DFT results

According to DFT-r2SCAN, Cd$_{3}$TiRh$_{4}$ (P4/mmm) has an electronic DOS in a window of about ±0.2 eV centered on the Fermi energy of 0.425 states/eV per atom.
At the WC level, AgSbSn$_{2}$ (P4/mmm) shows an electronic DOS in a window of about ±0.2 eV centered on the Fermi energy of 0.534 states/eV per atom and an average v$_{F}$ of 9.329 10⁵ m/s.
According to DFT-r2SCAN, Be2Au (Fd-3m) has an electronic DOS in a window of about ±0.2 eV centered on the Fermi energy of 0.123 states/eV per atom, a Drude ħω_p (rms average over x, y and z) of 6.199 eV and a direction-averaged ρλ of 14.96 10⁻¹⁶ Ω m².
According to DFT-r2SCAN, Sc$_{2}$AgAl (P4/mmm) (lattice fixed to that of Sc$_{2}$CuAl) has an electronic DOS in a window of about ±0.2 eV centered on the Fermi energy of 0.569 states/eV per atom, an average v$_{F}$ of 3.681 10⁵ m/s, a Drude ħω_p (rms average over x, y and z) of 4.011 eV, a free-carrier plasma energy in the ab plane of 3.888 eV, a free-carrier plasma energy in the c direction of 4.245 eV and a direction-averaged ρλ of 14.73 10⁻¹⁶ Ω m².
At the DFT-PBEsol level, HfCu$_{3}$S$_{4}$ (P-43m) (lattice fixed to that of HfAg$_{3}$S$_{4}$) shows an electronic DOS in a window of about ±0.2 eV centered on the Fermi energy of 1.078 states/eV per atom.
According to MS2, Nb$_{2}$CN (Cmc2$_{1}$) has an electronic DOS in a window of about ±0.2 eV centered on the Fermi energy of 0.532 states/eV per atom.
According to DFT-r2SCAN, Hf$_{2}$NbC$_{3}$ (P-3m1) has an electronic DOS in a window of about ±0.2 eV centered on the Fermi energy of 0.247 states/eV per atom, a Drude ħω_p (rms average over x, y and z) of 4.800 eV, a free-carrier plasma energy in the ab plane of 4.858 eV, a free-carrier plasma energy in the c direction of 4.682 eV, a direction-averaged ρλ of 14.28 10⁻¹⁶ Ω m² and a resistivity–mean free path product in the basal plane of 13.98 10⁻¹⁶ Ω m².
According to DFT-PBEsol, SrZn$_{2}$AgGa (I4mm) (lattice fixed to that of SrZn$_{2}$InGa) has an electronic DOS in a window of about ±0.2 eV centered on the Fermi energy of 0.521 states/eV per atom, a Drude ħω_p (rms average over x, y and z) of 5.559 eV, a free-carrier plasma energy in the ab plane of 5.612 eV, a free-carrier plasma energy in the c direction of 5.451 eV, a direction-averaged ρλ of 11.93 10⁻¹⁶ Ω m² and a resistivity–mean free path product in the basal plane of 10.88 10⁻¹⁶ Ω m².
According to r2SCAN+rVV10, Ga$_{4}$NP$_{2}$Bi (Pmm2) has an electronic DOS in a window of about ±0.2 eV centered on the Fermi energy of 0.203 states/eV per atom.
At the vdW-DF-cx level, BaLaHf$_{2}$O$_{6}$ (P4/mmm) shows an electronic DOS in a window of about ±0.2 eV centered on the Fermi energy of 0.380 states/eV per atom.
At the DFT-PBEsol level, PtAsTe (Pmn21) shows an electronic DOS in a window of about ±0.2 eV centered on the Fermi energy of 0.514 states/eV per atom, a Voigt–Reuss–Hill shear modulus of 32.80 GPa, a VRH Young's modulus of 90.08 GPa, a Poisson's ratio (Voigt–Reuss–Hill average) of 0.373, a polycrystalline longitudinal sound velocity of 4.014 km s⁻¹ and a S-wave velocity of the polycrystalline material of 1.806 km s⁻¹.
At the WC level, Hf$_{2}$InC MAX phase (P6$_{3}$/mmc) (pressure: 16 GPa) shows an electronic DOS in a window of about ±0.2 eV centered on the Fermi energy of 0.245 states/eV per atom.
According to DFT-HSE06, Sc$_{3}$Pd$_{2}$Ni (P4/mmm) has an electronic DOS in a window of about ±0.2 eV centered on the Fermi energy of 0.489 states/eV per atom.
At the HSE12s level, MoPt$_{2}$Ni (P4/mmm) shows an electronic DOS in a window of about ±0.2 eV centered on the Fermi energy of 0.662 states/eV per atom and an average v$_{F}$ of 6.073 10⁵ m/s.
At the DFT (LDA) level, NbNi$_{2}$Al (P6$_{3}$/mmc) shows an electronic DOS in a window of about ±0.2 eV centered on the Fermi energy of 0.608 states/eV per atom.
At the LDA+SOC level, tetragonal YC$_{2}$ (+2% axial strain along [110] at fixed cross-section) shows an electronic DOS in a window of about ±0.2 eV centered on the Fermi energy of 0.266 states/eV per atom and an average v$_{F}$ of 9.031 10⁵ m/s.
According to DFT-r2SCAN, Ti$_{6}$GaSb (Pm-3) has an electronic DOS in a window of about ±0.2 eV centered on the Fermi energy of 1.405 states/eV per atom.
At the HISS level, NbNi2 (P6/mmm) shows an electronic DOS in a window of about ±0.2 eV centered on the Fermi energy of 0.766 states/eV per atom and an average v$_{F}$ of 5.310 10⁵ m/s.
According to DFT-HSE06, MgCo$_{4}$Te$_{2}$Se$_{3}$ (P1) has an electronic DOS in a window of about ±0.2 eV centered on the Fermi energy of 0.135 states/eV per atom, a spin polarization around the Fermi energy of 97.94 % and a maximum local spin moment of 1.929 μB.
At the DFT (LDA) level, Cu$_{2}$InSnSb$_{2}$ (R3m) (lattice fixed to that of Au$_{2}$InSnSb$_{2}$) shows an electronic DOS in a window of about ±0.2 eV centered on the Fermi energy of 0.535 states/eV per atom.
According to HISS, La2ZnAl3 (R-3m) (on the lattice of Sc2ZnAl3) has an electronic DOS in a window of about ±0.2 eV centered on the Fermi energy of 0.336 states/eV per atom.
At the DFT-r2SCAN level, ScGaAl (P-6m2) shows an electronic DOS in a window of about ±0.2 eV centered on the Fermi energy of 0.359 states/eV per atom, an average v$_{F}$ of 5.874 10⁵ m/s, a Drude ħω_p (rms average over x, y and z) of 4.705 eV, a free-carrier plasma energy in the ab plane of 3.913 eV, a free-carrier plasma energy in the c direction of 5.982 eV and a direction-averaged ρλ of 15.30 10⁻¹⁶ Ω m².
According to DFT-PBEsol, Li$_{4}$Co (I4/m) has an electronic DOS in a window of about ±0.2 eV centered on the Fermi energy of 0.624 states/eV per atom, a spin polarization around the Fermi energy of -42.41 %, an elastic stiffness coefficient c$_{11}$ of 49.50 GPa, an elastic stiffness coefficient c$_{12}$ of 0.92 GPa, an elastic stiffness coefficient c$_{13}$ of 12.11 GPa and an elastic stiffness coefficient c$_{33}$ of 59.82 GPa.
At the DFT (LDA) level, Mo$_{2}$GeSi$_{3}$ (Amm2) shows an electronic DOS in a window of about ±0.2 eV centered on the Fermi energy of 0.100 states/eV per atom.
At the DFT-PBEsol level, ErMnIr$_{4}$ (F-43m) (remark: not the ground state) shows an electronic DOS in a window of about ±0.2 eV centered on the Fermi energy of 1.805 states/eV per atom, a spin polarization around the Fermi energy of -52.86 % and a maximum local spin moment of 4.161 μB.
At the BEEF-vdW level, CaPtAsN (P4/nmm) shows an electronic DOS in a window of about ±0.2 eV centered on the Fermi energy of 0.480 states/eV per atom.
According to MS-PBEl, Zr$_{3}$In (Pm-3n) has an electronic DOS in a window of about ±0.2 eV centered on the Fermi energy of 1.100 states/eV per atom.
At the DFT (LDA) level, Y$_{3}$InO (Pm-3m) shows an electronic DOS in a window of about ±0.2 eV centered on the Fermi energy of 0.497 states/eV per atom.
According to sX-LDA, HfZr3O (Pm-3m) has an electronic DOS in a window of about ±0.2 eV centered on the Fermi energy of 0.641 states/eV per atom.
At the PBEsol+SOC level, rock salt CdSe (+2.4% (110) biaxial strain) shows an electronic DOS in a window of about ±0.2 eV centered on the Fermi energy of 0.284 states/eV per atom and an average v$_{F}$ of 3.973 10⁵ m/s.
At the DFT-r2SCAN level, TaNb$_{3}$ (P2/m) shows an electronic DOS in a window of about ±0.2 eV centered on the Fermi energy of 1.409 states/eV per atom, an average v$_{F}$ of 4.242 10⁵ m/s, a Drude ħω_p (rms average over x, y and z) of 8.021 eV and a direction-averaged ρλ of 4.640 10⁻¹⁶ Ω m².
According to DFT-r2SCAN, HfOsCoGa (F-43m) has an electronic DOS in a window of about ±0.2 eV centered on the Fermi energy of 0.216 states/eV per atom and an average v$_{F}$ of 2.166 10⁵ m/s.